First-principles data

CaCo2Ge2 (space group I4/mmm) by LAK -> density of states within about 0.2 eV of the Fermi level 0.339 states/eV per atom
LiTaRuPb (space group F-43m) by r²SCAN -> density 12.68 g/cm³, mean distance to the nearest neighbour 2.764 Å, lattice constant a 6.382 Å, mean distance from the Pb site to its 8 nearest neighbours 2.764 Å
tantalum monophosphide (TaP) (space group I4_1md, No. 109), -0.8% (001) biaxial strain by r²SCAN -> volume 16 Å³/atom
Ta2TiN3 (space group P-62c) by GGA-PBEsol -> bulk modulus 300 GPa
NbAsS (space group Immm, No. 71) by GGA-PBEsol -> lowest optical phonon at the zone centre (negative if imaginary) -48.69 cm⁻¹
NbW (space group Fd-3m) by rSCAN -> volume 17 Å³/atom
Sc5Ga3N8 (space group P4mm, No. 99) by SG4 -> formation energy -1.2 eV/atom
Hf3NbC2N2 (space group P4/mmm, No. 123) by HSE -> formation energy -1.3 eV/atom
CuTl3As2Se2 (space group P-4m2), on the lattice of CuIn3As2Se2 by HSE -> theoretical band gap 0.0 eV
ScInN2 (space group Pmm2) by GGA-PBEsol (remark: doubtful) -> hole mass (harmonic mean over directions) 0.776 m_e
HgBeZnTe3 (space group P3m1) by r²SCAN -> density 6.332 g/cm³, mean distance to the nearest neighbour 2.584 Å, lattice constant a 4.316 Å, lattice constant c 10.69 Å, mean distance from the Hg site to its 4 nearest neighbours 2.781 Å
C15 NbCr2 (space group Fd-3m) by GGA-PBEsol (remark: without LO-TO splitting) -> highest zone-center phonon 416 cm-1
CrGa2Se4 (space group P-3m1, No. 164) by rVV10 -> formation energy -0.5 eV/atom
Na2YBiTe2Se2 (space group P2/m, No. 10) by GGA-PBEsol -> hole mass (harmonic mean over directions) 0.574 m_e, shear modulus (Hill average) 20.30 GPa, Young's modulus (Hill average) 50.76 GPa, highest zone-centre vibration of the computed cell 189.5 cm⁻¹, energy of mixing from Na2YBiSe4 and Na2YBiTe4 in the P2/m structure 16.48 meV/atom, Poisson's ratio (Hill average) 0.250
CuIn2AsS2 (space group I-4m2, No. 119) by HSE -> theoretical smallest direct gap 0.662 eV
CdHgZn2Se4 (space group Cm) by Stillinger-Weber (force field) -> lowest optical phonon at the zone centre (negative if imaginary) 60.14 cm⁻¹
beryllium monoxide (BeO) (space group I4/m, No. 87), +1.5% (001) biaxial strain by HSE -> theoretical smallest direct gap 8.121 eV [observed: unstrained BeO (P63mc): band gap 10.6 eV]
Cs3RbS2 (space group P-4m2, No. 115), pressurized to 1.5 GPa by r²SCAN -> volume 40 Å³/atom
AlB3P2As2 (space group P3m1), +2% biaxial strain in the (0001) plane by HSE (remark: doubtful) -> theoretical band gap 0.3 eV
RbCdP (space group P63/mmc) by r²SCAN+rVV10+SOC -> formation energy -0.5 eV/atom
Sr2ScNbO6 (space group R-3) by r²SCAN+D3(BJ)-ATM -> static dielectric constant 47
SnCSi6 (space group Pmm2, No. 25) by HSE -> density of states within about 0.4 eV of the Fermi level 0.073 states/eV per atom, shear modulus (Hill average) 65.76 GPa, Young's modulus (Hill average) 161.0 GPa, highest zone-centre vibration of the computed cell 670.6 cm⁻¹, energy of mixing from SnSi3 and CSi3 in the Pmmn structure 151.8 meV/atom, Poisson's ratio (Hill average) 0.224
Fr2YInI6 (space group Fm-3m) by SOGGA11 -> lowest optical phonon at the zone centre (negative if imaginary) -54.41 cm⁻¹, mean electronic relative permittivity 2.869, long-wavelength refractive index (mean over directions) 1.694, birefringence (extraordinary less ordinary index) 0.000
Nb3Te2 (space group I4/mmm, No. 139), -2% (001) biaxial strain by rVV10 -> density of states within about 0.2 eV of the Fermi level 0.495 states/eV per atom, energy relative to the unstrained cell 14.40 meV/atom, mean in-plane stress, positive in tension -5.089 GPa